{"compound": "As2SeS2", "system": "isolated sheet", "method": "PET-OMat-S+D3(BJ) (machine-learned potential)", "remark": "doubtful: it relaxed to a cell whose proportions differ from the given one's by over 8%", "mixing energy relative to isostructural As2S3 and As2Se3 sheets [meV atom⁻¹]": 4.941}